DFT results

the surface reaction Al(CH3CH(CH2)CH3)Cl(ads) → Al(CH3CH(CH2)CH3)(ads) + Cl(ads) on Al3Ti(110) with Al termination was studied in r²SCAN+rVV10//rev-vdW-DF2 (remark: this method puts whole depositions too far uphill), where its reaction energy with each species adsorbed separately equals 0.25 eV. Within ωB97M(2)//PBE0-D3(BJ), the gas-phase reaction PI3 + H2O → PI2(OH) + HI (remark: not checked against measurements) is found to have a ΔrH(298 K) of 0.6 kJ mol⁻¹. the gas-phase fragmentation reaction [SiH2(C2H4)]⁺ → [C2H4]⁺ + SiH2 was studied in ωB97M-V//ωB97X-D3(BJ) (remark: not checked against measurements), where its fragmentation energy at 0 K equals 3.72 eV. Within HSE06-D3//r²SCAN+rVV10, trimethyl(pyrrolidino)silane adsorbed on amorphous HfO2 with 6.7 OH per nm² (coverage 0.84 per nm², intact) (remark: not checked against measurements; one small patch, and a learned potential made the glass) is found to have an adsorption energy, defined as E(adsorbate/surface) − E(surface) − E(free adsorbate) of -1.42 eV.